{"compound": "interstitial C near the interface of nitrided SiO2 on the polar faces of 4H-SiC", "system": "0.6 Å into the amorphous SiO2 from interface 2, the C face, (000-1), of 4H-SiC against nitrided SiO2, bonded to 1 C + 3 Si at charge +2, bonded to 1 C + 2 Si at charge -4", "method": "HSE06 hybrid DFT", "remark": "one site in one model; includes a wider rearrangement of the stack; its rebonding leaves an atom further out short of a bond; the defect moves or rebonds away from this site; not converged with the cell's size; this method missed its lab check", "disproportionation energy U_eff for 2 D^q → D^(q+1) + D^(q−1), q = -2 [eV]": -0.59, "disproportionation energy U_eff for 2 D^q → D^(q+1) + D^(q−1), q = -3 [eV]": 1.04}
{"compound": "As-on-Ga substitution close to the Al₂O₃/In₀.₅Ga₀.₅As(001) interface, In₀.₅Ga₀.₅As cation-terminated", "system": "3.1 Å deep in In₀.₅Ga₀.₅As, measured from interface 1 (upper cation-terminated (001) face of In₀.₅Ga₀.₅As against Al₂O₃), 4 As neighbours", "method": "HISS", "remark": "one site in one model; the defect moves or rebonds away from this site; the same calculation in HSE06 missed its lab check", "disproportionation energy U_eff for 2 D^q → D^(q+1) + D^(q−1), q = +1 [eV]": 0.16}
{"compound": "V_O near the interface of orthorhombic HfO₂ with its (100) face on amorphous Al₂O₃", "system": "distance from interface 1 into o-HfO₂: 0.8 Å, site bonded to 1 aluminum and 2 hafnium atoms", "method": "TASK", "remark": "one site in one model; the same calculation in HSE06 missed its lab check", "disproportionation energy U_eff for 2 D^q → D^(q+1) + D^(q−1), q = +1 [eV]": 0.22, "disproportionation energy U_eff for 2 D^q → D^(q+1) + D^(q−1), q = 0 [eV]": 0.91, "disproportionation energy U_eff for 2 D^q → D^(q+1) + D^(q−1), q = -1 [eV]": 0.00}